DFT results

formula & symmetry & theory & remark & result \\
\hline
tantalum trisulfide (TaS$_3$) & C2/m & r2SCAN+rVV10 & metallic, and in good metals electrons carry most of the heat & Pugh's ductility index (B/G) 1.85; longitudinal sound velocity v$_L$ 3.48 km/s; transverse wave speed c$_T$ 1.95 km/s; average elastic wave velocity v$_m$ 2.17 km/s; Debye temperature 239 K; amorphous limit of the lattice thermal conductivity 0.56 W m-1 K-1 \\
C$_3$H$_7$NO$_5$ & P2$_1$/c & r2SCAN+rVV10 & - & electron effective mass m* 3.90 m₀ \\
Y3ZnN & Pnma & r2SCAN meta-GGA & - & interband ε$_2$ at 0.5 eV 21; interband ε$_2$ at 0.75 eV 23; interband ε$_2$ at 1 eV 22; interband ε$_2$ at 1.25 eV 22; interband ε$_2$ at 1.5 eV 20; interband ε$_2$ at 2 eV 14 \\
NpTl$_3$O$_6$ & Fm-3m & r2SCAN meta-GGA & - & distance between the nearest neptunium and oxygen atoms 2.01 Å; distance between the nearest thallium and oxygen atoms 2.28 Å \\
PuThCs$_2$S$_4$ & P2/m & r2SCAN+rVV10 & - & calculated energy gap 0.00 eV \\
Mo$_2$VCsO$_8$ & P-3m1 & r2SCAN+U & - & electron occupation of the 2p subshell per oxygen atom 4.8; O 2p-band center vs. VBM (occupied states) -3.87 eV \\
MnTb$_3$B$_7$ & Cmcm & r2SCAN meta-GGA & - & V/N 11.6 Å3/atom \\
C$_{15}$H$_{15}$NO$_3$S & P-1 & r2SCAN+rVV10 & - & N-site V$_{zz}$ -8.46 ×10²¹ V/m²; EFG asymmetry (N) 0.44; magnitude of e²qQ/h at the N site 4.18 MHz; highest nuclear quadrupole resonance frequency of nitrogen 3.60 MHz; S-site V$_{zz}$ 5.83 ×10²¹ V/m²; EFG asymmetry (S) 0.27 \\
Nb$_8$Ta$_3$ & C2/m & r2SCAN meta-GGA & - & ρλ along the worst axis 5.79 ×10⁻¹⁶ Ω m² \\
Zr$_3$PoCl$_7$ & P1 & r2SCAN+rVV10 shifted to the HSE06 gap & - & calculated energy difference ΔE (absorption onset minus band gap) 0.04 eV; threshold energy for direct absorption of 10 per micrometer 2.57 eV; α$_{dir}$(589 nm) 4.8 per μm; ideal solar cell efficiency for a 0.5 μm thick absorber with direct absorption only 25.4 % \\
Ag$_2$Ni$_2$La$_3$Si$_4$ & Immm & r2SCAN meta-GGA & - & reflectivity (450 nm) 40 %; reflectivity (550 nm) 43 %; reflectivity (633 nm) 40 %; reflectivity (650 nm) 40 % \\
FeSiO3 & C2/c & r2SCAN+U & - & C$_{11}$ 173 GPa; C$_{12}$ 70.4 GPa; C$_{13}$ 60.0 GPa; C$_{22}$ 146 GPa; C$_{23}$ 79.5 GPa; C$_{33}$ 270 GPa \\